| Formula | Symmetry | System | Theory | Remark | Result |
|---|---|---|---|---|---|
| baddeleyite-type HfO2 | - | tungsten-vacancy pair (W(Hf)–V(Hf)), net spin 0 μB at charge -2 and 1 μB at charge -3 | HISS + one-dimensional multiphonon theory with HSE06 coupling | such values missed their lab check badly, and real capture can be far faster | σ_n (direct multiphonon, 300 K, q = -2) 7.7e-23 cm² |
| H-terminated Ge(111) (one H per surface Ge atom) | - | etch step (*Ge)SiH2Cl + HCl(g) → *GeH + SiH2Cl2(g) (HCl breaking the last Si-Ge back bond), 1.25 nm² cell | r²SCAN+rVV10 | not checked against measurements | pre-reaction adsorption energy (negative = favorable) -0.21 eV; energy of reaction for infinitely separated reactants and products -0.51 eV; adsorbed product complex energy with respect to the isolated reactants -0.73 eV; E_des of the gaseous product 0.22 eV |
| bare Ta(110) | - | Ru atom (in C14H17Ru; bonded to 7 C, and to 3 Ta of the surface) of reacted Ru(EtCp)2 (split into C14H17Ru (on Ta) and H (on Ta)), coverage 0.81 per nm² | RPBE ΔSCF on r²SCAN+rVV10 geometries | not checked against measurements; other products may be lower; less sure for a transition metal in a compound | core-level Ru 3d5/2 binding-energy shift (relative to Ru bonded to 10 C in gaseous Ru(EtCp)2, after adding the adsorbate-free surface's work function) -1.05 eV |
| reactant complex of the gas-phase ligand exchange Zr(N(CH3)2)4 + SiH2Cl2 → Zr(N(CH3)2)3Cl + SiH2ClN(CH3)2 | - | singlet | ωB97X-D3(BJ) | - | Si–N distance (bond formed in the reaction) 1.80 Å; Mayer bond order (MBO) of the Si–N bond created during the reaction 0.89 |
| 4H-SiC | P63mc | interstitial platinum atom, 4H polytype, charge 0, atom: C with 4 Si at 1.78 to 2.12 Å and 1 Pt at 2.02 Å, 2.0 Å from the defect | HSE06 ΔSCF on r²SCAN geometries | such values missed their lab check | C 1s BE shift referenced to the same crystallographic site in the pristine host 0.43 eV; C 1s core-level binding energy shift relative to the average over C sites in the perfect crystal 0.40 eV |
| interstitial O near the interface of amorphous HfO2 on monolayer WSe2 | - | 6.8 Å into the amorphous HfO2 from interface 2, bonded to 3 Hf at charge 0, bonded to 3 Hf at charge -2 | r²SCAN+rVV10 | one site in one model; shallow levels aren't counted; its depth differs with its charge | charge state stable throughout the bandgap of single-layer WSe2 -2 e |
| α-cristobalite SiO2(101) surface with 4.9 single silanol groups per nm² | - | gain peak (mostly the antisymmetric N-C stretch of CH3 bonded to N) in the infrared difference spectrum (after less before, reacting groups only, field normal to the surface, 20 cm-1 line width) of the step Mg-O-H* + Hf(NMe2)4 → Mg-O-Hf(NMe2)3* + HNMe2 (earlier: MgCp2 binds at O-H and loses Cp as CpH, then H2O replaces the grafted group's Cp with OH, releasing CpH), 1.6 nm² cell | r²SCAN+rVV10 | such values missed their lab check in r2SCAN+rVV10; other bonds also changed, which the equation doesn't show; the product may have lower forms | band position (harmonic approximation) 1179 cm⁻¹ |
| a Ga dangling bond (backed by three N) near the interface of Al2SiO5 on GaN(0001) | - | 0.9 Å into the GaN from interface 1, the Ga face, (0001), of GaN against Al2SiO5, total charge 0, reaction: among the atoms of Ga• + H2, a step that breaks H-H and forms Ga-H | RPBE + transition-state theory with a kT/h prefactor | one path at one site in one model; a more direct path may be much lower; not checked against measurements | order of magnitude, log10(k/s⁻¹), of the forward rate with zero-point vibrational energy correction at 125 °C 6.5; order of magnitude, log10(k/s⁻¹), of the forward rate with zero-point vibrational energy correction at 400 °C 9.3 |
| an O vacancy with added N near the interface of amorphous Al2O3 on amorphous InGaZn4O7 | - | 6.4 Å into the amorphous InGaZn4O7 from interface 1 | r2SCAN | one site in one model; a metastable level in HSE06; the glass itself may hold the carrier; the passivant doesn't stay bonded at the defect; a nearby site is lower; a lower state of another sort isn't counted; includes a wider rearrangement of the stack; the same calculation in HSE06 missed its lab check | ε(+5/+4) − E_VBM, a-InGaZn4O7 0.56 eV |
| bilayer of GaSe-type Ga2SSe (Se-Ga-Ga-S from the bottom) on HfS2 midway between AbC AbbA and AbC BccB stacking | - | sites lettered from the bottom, anions in capitals, strained to a common lattice | LDA | not checked against measurements | energy relative to AbC AbbA stacking 21.12 meV per unit cell; interlayer gap Δz between the interfacial atomic planes 3.092 Å; electrostatic potential difference (vacuum above minus vacuum below) -113.1 mV |
| C-type Sc2O3 | - | zirconium-zirconium pair (Zr(Sc)–Zr(Sc)), in its lowest form at each charge | DD-r²SCAN | the pair may not be bound; not checked against measurements | lowest eigenvalue of the elastic dipole tensor in charge state +2, with the Fermi level at the VBM (positive for lattice expansion) 4.8 eV; middle eigenvalue of the elastic dipole tensor, charge state +2, E_F at the valence band maximum (positive for lattice expansion) 5.0 eV; highest elastic dipole principal value for the defect with charge +2, Fermi level at the top of the valence band (expansion positive) 5.4 eV |
| W(CO)6 adsorbate on a substrate-free WSe2 monolayer | - | coverage 0.66 per nm², intact | r²SCAN+rVV10 | not checked against measurements | ΔE_ads (negative means binding) -0.37 eV |
| AlN, layered hexagonal, buckling suppressed by constraint, cation-site dopants Ca (8.33%) and Hf (8.33%) | - | clamped to the wurtzite phase's (0001) plane at -3% biaxial strain, one quasi-random Al40Ca4Hf4N48 cell | r2SCAN | not checked against measurements | a-axis lattice parameter 3.111 Å; cell length c 5.016 Å |
| indium gallium oxide (amorphous, 2 In per 1 Ga) | - | O atom (bonded to 2 In and 1 Ga; 3.99 Å from the defect) at an O vacancy with one H 4.1 Å away (charge -1; as H on metal; the missing O was bonded to 1 In and 2 Ga; the metals nearest to the vacant site are In at 1.6 Å, In at 1.6 Å, In at 2.9 Å, In at 3.2 Å and Ga at 3.5 Å) | HSE06 on r²SCAN geometries | such values missed their lab check; a learned potential made the glass; metals trap two of the electrons, and in HSE06 such forms are almost never as stable as charge +1 | C_Q(¹⁷O) 5.88 MHz |
| Si–N bond cleavage by H2O, aided by H2PO4⁻(aq), in the Si(OH)3-NH2 cluster model of silicon nitride | - | 3 further explicit waters, etchant at 1 mol/L, an alternative to the lowest path found, associative path | ωB97M-V/SMD//B3LYP-D4 | this method missed its lab check; ωB97M-V's Si-N barriers are far below those from measured etch rates | ΔG‡(25 °C, largest rise from reactants or any earlier minimum) 32.0 kJ/mol |
| a single Ga adatom on bare RuAl(110) | - | - | r²SCAN+rVV10 | this method missed its lab check on metal adatoms; the program warned about an electronic state; the slab's magnetism may be an artefact | adsorption energy referenced to the isolated gas-phase atom (negative if bound) -4.006 eV |
| gaseous SiH2Et | - | name: ethyldihydridosilicon | binary-encounter-Bethe (BEB) theory on G0W0 levels//ωB97X-D3(BJ) | this method missed its lab check | peak value of the total electron ionisation cross-section Q_ion 10.6 Å² |
| amorphous In2O3 | - | In atom (bonded to 6 O; 3.41 Å from the defect) at an O vacancy (charge +2; the missing O was bonded to 3 In; nearest metals In at 2.1 Å, In at 2.2 Å, In at 2.5 Å, In at 3.4 Å and In at 3.8 Å) | LAK on r²SCAN geometries | such values missed their lab check, which had only other elements; a learned potential made the glass | C_Q(¹¹⁵In) 202 MHz |
| wz-CdS (P6_3mc) with Cl substituting on 6.25% of the S sites, 1.2×10²¹ cm⁻³ | - | periodic array of neutral dopants, at the undoped r2SCAN+rVV10 lattice, no spin-orbit coupling | LAK on r²SCAN geometries | the same calculation in HSE06 missed its lab check | Fermi level position above the VBM 3.136 eV; doping-induced increase in optical bandgap 1.369 eV; electron optical effective mass 0.516 m_0; bare plasma frequency ω_p 1.83 eV |
| gaseous SeMe(OtBu) | - | name: (tert-butoxo)(methyl)selenium | G0W0@ωB97X-D3(BJ)//ωB97X-D3(BJ) | - | BE of occupied level 1 (levels counted from the highest, degeneracies grouped) 8.3 eV; BE of occupied level 2 (levels counted from the highest, degeneracies grouped) 9.9 eV; BE of occupied level 3 (levels counted from the highest, degeneracies grouped) 11.1 eV; BE of occupied level 4 (levels counted from the highest, degeneracies grouped) 12.0 eV; BE of occupied level 5 (levels counted from the highest, degeneracies grouped) 12.8 eV; BE of occupied level 6 (levels counted from the highest, degeneracies grouped) 13.2 eV |
| indium gallium oxide (amorphous, 1 In per 5 Ga) | - | Ga atom (neighbours O at 1.80, 1.84, 1.84 and 1.85 Å; nearest metal Ga at 2.90 Å; 2.68 Å from the defect) at an O vacancy (charge +2; the missing O was bonded to 3 Ga; nearest metals Ga at 2.1 Å, Ga at 2.3 Å, Ga at 2.7 Å, Ga at 2.7 Å and Ga at 3.8 Å) | LAK on r²SCAN geometries | such values missed their lab check; a learned potential made the glass | quadrupole interaction constant C_Q of the ⁷¹Ga nucleus 20.7 MHz; η_Q 0.67 |
| cubic Y2O3 | Ia-3 | substitutional calcium impurity at the yttrium site, on the Y site with 6 O neighbours at a mean 2.28 Å, net spin 1 μB at charge 0 and 0 μB at charge -1 | DD-r²SCAN + one-dimensional multiphonon theory with HSE06 coupling | the same atoms are lower as another defect; the host also self-traps holes; from an extrapolated curve; near or past the s-wave limit, so it only shows fast capture; such values missed their lab check badly, and real capture can be far faster | hole trapping cross-section at 300 K, direct multiphonon mechanism, trap charge -1 before capture 2.4e-13 cm² |
| polar o-phase (Pca21) ZrO2(001) capacitor with LaO-terminated LaNiO3(001) top and bottom electrodes shorted together | - | 8 cation planes thick, cubic perovskite LaNiO3 strained to fit the film, abrupt single-domain model, polarization counted from cubic fluorite | RPBE on r²SCAN+rVV10 geometries | not checked against measurements; the electrode is strained by up to 5.7%; an electrode reconstructed | normal component of the electric field within the film (negative if directed against the polarisation) -1.9 MV/cm |
| Langmuir–Hinshelwood step Al(CH3)3F* + WOF3* → Al(CH3)2F* + WO(CH3)F3* on W(110) | - | - | optB88-vdW//rev-vdW-DF2 | this method puts whole depositions too far uphill; a pose with a barely broken bond is lower; a bond is so stretched that an adsorbate may be little more than its pieces | energy of reaction with all species adsorbed separately -0.13 eV |